Computed values

Calculations on a Sn dopant on a Ga site adjacent to antisite Zn on the Ga sublattice ($\mathrm{Sn_{Ga}}$–$\mathrm{Zn_{Ga}}$) in IGZO (P2/m) (cation-ordered structure, lowest-energy configuration for each charge state) with HSE06 (remark: the supercell may bias an open shell's anisotropy; not checked against measurements) yield a lowest eigenvalue of the elastic dipole tensor in charge state +1, with the Fermi level at the VBM (positive for lattice expansion) of 11.9 eV, an elastic dipole tensor, middle principal component, q = +1, E$_F$ at VBM, positive if the defect expands the lattice of 13.0 eV and a largest principal value of the elastic dipole tensor in charge state +1 with the Fermi level at the VBM (positive for lattice expansion) of 16.6 eV.
With HSE06 on r2SCAN+rVV10 geometries, we obtain for wurtzite GaN with Ca on 12.5% of the cation sites and Hf on 12.5% of the cation sites (stress-free, one quasi-random Ga36Ca6Hf6N48 cell, lowest unconstrained path found for polarization reversal in 48 formula units) (remark: not checked against measurements) an energy barrier for polarization reversal of 69.8 meV per formula unit.
With PBEsol on rescaled r2SCAN geometries, we obtain for a pair of N atoms occupying interstitial sites in ruthenium (P6$_3$/mmc) (separated by 3.54 Å, 1 host atom adjacent to both, 6 Ru around each N, 96-site supercell) (remark: not checked against measurements) a binding energy of the complex (positive if association is favoured) of -0.132 eV.
Calculations on the aqueous cleavage of the Si-O bond of Si(CH2SiH3)(OH)2-OSiH3 (a cluster model of a low-k film or a silane's monolayer) by HF2⁻ (microsolvated by 3 extra waters, 1 mol/L etchant, associative route) with LC-ωPBE-D3(BJ)/SMD//B3LYP-D4 (remark: this method missed its lab check; the change with temperature is unreliable; a lower path may exist) yield a log10 of the Eyring rate constant per bond (s⁻¹) at 80 °C and 1 M etchant of -0.7.
With ωB97M-V//ωB97X-D3(BJ), we obtain for the CHI + Br channel of gas-phase CHBrI dissociation (remark: not checked against measurements; a ground state's spin is unsure) a dissociation energy at 0 K of 3.00 eV.
With LAK + Boltzmann transport, we obtain for C54 TiSi2(001) with 8.3 F atoms per nm², deposited at random and annealed (mean of 2 samples, 157 Å² surface cell, with a the shortest axis and c the longest) (remark: the same calculation in r2SCAN missed its lab check on pure metals; the bare face reconstructs in this cell) a 1 - p (0 for a specular surface) of 0.574, a resistivity size-effect coefficient per surface, Δρ × t, thick-film limit, average over current directions of 9.40 μΩ cm nm, a dρ/d(1/t) per surface in the thick-film limit, J ∥ [100] of 10.28 μΩ cm nm and a dρ/d(1/t) per surface in the thick-film limit, J ∥ [010] of 8.50 μΩ cm nm.
With ωB97M-V//PBE0-D3(BJ), we obtain for the gas-phase reaction MoH2Cp2 → MoCp2 + H2 (remark: not checked against measurements) a heat of reaction, ΔH, at 298 K of 105.7 kJ/mol.
Calculations on silicon-doped GaAs (F-43m) with a dopant concentration of 6.9×10²⁰ atoms/cm³ (3.12% of the gallium replaced) (neutral dopants in a periodic supercell, undoped r2SCAN lattice parameters, without SOC) with r2SCAN (remark: the same calculation in HSE06 missed its lab check) yield a ΔE$_{BM}$ (pristine host, rigid-band model, equal electron density) of 0.798 eV, an optical effective mass of the undoped host in the rigid-band approximation at the same electron concentration of 0.198 m_e and an unscreened plasma energy of the undoped host in the rigid-band approximation at the same electron concentration of 2.19 eV.